Simulation summary

At the r2SCAN+D4 level, InSe (F-43m, no. 216) shows an enthalpy of formation of -0.32 eV/atom. Experimentally, InSe (phase not stated) has a formation enthalpy of -28.2 kcal/mol (298 K, combustion calorimetry). According to RPA@r2SCAN, HfPtPdAu (I-4m2, no. 119) has an enthalpy of formation of -0.84 eV/atom. At the SCAN+rVV10 level, NbBSe (R-3m) shows an enthalpy of formation of -0.88 eV/atom. According to optB88-vdW, BaCu2AlS4 (I-42m) (remark: doubtful: it includes the strain energy of another functional's geometry) has an enthalpy of formation of -1.18 eV/atom. According to r²SCAN, LaLuFe2O6 (R32, no. 155) has an enthalpy of formation of -2.65 eV/atom. At the r2SCAN+D3(BJ) level, Ca2ICl3 (Cm, no. 8) shows an enthalpy of formation of -2.60 eV/atom. According to PET-OMat-S (machine-learned potential), C40 TiSi2 has an enthalpy of formation of -0.53 eV/atom. When TiSi2 (orthorhombic, Fddd) is measured, the formation enthalpy is -42.9 kcal/mol, or -0.62 eV/atom. According to BEEF-vdW, MgCd4Se5 (I-4m2, no. 119) has an enthalpy of formation of -0.75 eV/atom.